DFT results

When the reaction [C4H9O3P]H* + MoF6 → [C4H9O3P]MoF5* + HF at a full inhibitor layer of butylphosphonic acid (bound by BuPO3H2 + OH* → PC4H10O3* + H2O; 5.4 per nm²), less one molecule per cell, on amorphous Al2O3 with 7.2 OH per nm² (1.11 nm² cell) is calculated with r2SCAN+rVV10 (remark: not checked against measurements; from a constrained structure, not a true saddle; one patch of a glass that a learned potential made; the reference layer relaxed to a lower form; the slab has a lower form), the ΔETS (vs. separated reactants) is -0.33 eV and the reaction barrier from the adsorbed state is 0.64 eV.

We ran r2SCAN+rVV10 on rescaled rev-vdW-DF2 geometries on a layer of atomic N on the Ir(111) surface (10.3 N atoms/nm²) (remark: the same calculation in rev-vdW-DF2 missed its lab check on pure metals; metastable, as a structure with two adatoms bonded lies lower) and found that its mean adsorption energy per N atom (N taken from gaseous NH3 minus 3/2 H2, negative if exothermic) is 1.35 eV.